DFT results

| Crystal | Method | Remark | Result |
|---|---|---|---|
| elementary step CH3CH2CH3* → CH3CH2CH2* + H* at the N/Ti-terminated (100) surface of TiN | r2SCAN+rVV10//rev-vdW-DF2 | the same calculation in rev-vdW-DF2 missed its lab check | E_TS − E_IS, with the adsorbed reactant as initial state 1.48 eV; transition-state energy referenced to the vapour-phase reactant 1.05 eV |
| the reaction CH3CH2O* → CH3CHO* + H* on W(110) | optB88-vdW//rev-vdW-DF2 | the same calculation in rev-vdW-DF2 missed its lab check | E_TS − E_IS, with the adsorbed reactant as initial state 0.92 eV |
| elementary step CH* → C* + H* on Al3Sc(111) (Al/Sc-terminated) | optB88-vdW//rev-vdW-DF2 | the same calculation in rev-vdW-DF2 missed its lab check | E_TS − E_IS, with the adsorbed reactant as initial state 1.45 eV |
| *CHCHCCHCHO → *CHCHCCHCO + *H over Cu(111) | optB88-vdW//rev-vdW-DF2 | the same calculation in rev-vdW-DF2 missed its lab check | E_TS − E_IS, with the adsorbed reactant as initial state 0.92 eV |